Computed values

We ran r2SCAN on tetragonal Al2IrNi2RhTi2 (P-4m2) and found that its lattice constant a is 4.217 Å and its c is 6.045 Å.

When Cd substituting for Sc in LaScTl2Se4 (P2/m) (1 in 4) is calculated with r2SCAN, the lattice constant a is 7.263 Å, the unit-cell parameter b is 4.238 Å, the c is 7.982 Å, the average nearest-neighbor distance at the 6-coordinate dopant site is 2.938 Å and the volume change per atom is -0.168 %.

When monoclinic AsSb3Se6 (P21/m) is calculated with r²SCAN+D3(BJ), the lattice constant a is 11.91 Å, the unit-cell parameter b is 3.914 Å and the c is 12.46 Å.

We ran r2SCAN on Bi substituting for V in MgVO3 (Cmcm) (1 in 8) and found that its lattice constant a is 5.228 Å, its unit-cell parameter b is 10.13 Å, its c is 5.226 Å, its mean shortest interatomic distance from the doping site is 2.090 Å and its volume change per atom is -0.827 %.

When KNaAl2Ge2 (P4mm) is calculated with r2SCAN, the lattice constant a is 4.207 Å and the c is 8.056 Å.

When a Fe atom occupying a Mn lattice site in tetragonal Ag3MnSe4 (I-42m) (1 out of 4) is calculated with r2SCAN, the lattice constant a is 5.915 Å, the c is 11.47 Å, the average nearest-neighbor distance at the 4-coordinate dopant site is 2.327 Å and the volume change per atom is -0.335 %.

We ran HSE06 on monoclinic AsP2Se6Tl (P21) and found that its lattice constant a is 6.852 Å, its unit-cell parameter b is 8.269 Å, its c is 10.35 Å, its density is 4.626 g/cm³, its average distance from each atom to its closest neighbor is 2.311 Å and its cell angle beta (conventional cell) is 93.29 deg.

When an As atom occupying an Al lattice site in monoclinic AlNbO4 (1 out of 6) is calculated with PBEsol, the lattice constant a is 12.23 Å, the unit-cell parameter b is 3.807 Å, the c is 6.497 Å, the average nearest-neighbor distance at the 6-coordinate dopant site is 2.110 Å and the volume change per atom is 2.527 %.

We ran r2SCAN on tetragonal InRh3Sn4Sr2 (P-4m2) and found that its lattice constant a is 4.561 Å and its c is 11.28 Å.

When a Cu atom occupying an Al lattice site in cubic AlSb (F-43m) (1 out of 27) is calculated with r2SCAN, the lattice constant a is 6.166 Å, the average nearest-neighbor distance at the 4-coordinate dopant site is 2.567 Å and the volume change per atom is -0.568 %.

We ran PBEsol on a Gd atom occupying an Y lattice site (12-fold site) in monoclinic Cu4Si4Y3 (C2/m) (1 out of 9) and found that its lattice constant a is 7.660 Å, its unit-cell parameter b is 13.55 Å, its c is 4.100 Å, its average nearest-neighbor distance at the 12-coordinate dopant site is 2.949 Å and its volume change per atom is 0.203 %.

We ran r2SCAN on a Te atom occupying a Bi lattice site (site 3 of 3) in monoclinic Bi3SbY4 (P2/c) (Te doping level: 8.33%) and found that its lattice constant a is 7.696 Å, its unit-cell parameter b is 8.893 Å, its c is 7.695 Å, its average nearest-neighbor distance at the 6-coordinate dopant site is 3.174 Å and its volume change per atom is -0.423 %.